DFT results

Q: What does r²SCAN+rVV10 give for wurtzite InAs (101̄0) (InAs-terminated, with InAs beneath)?
A: The direction-averaged surface stress (tensile positive) is 0.5 N/m.